DFT results

RbIn4 (I4/mmm, #139)
functional: r²SCAN+rVV10
mean atomic volume: 30.2 Å3/atom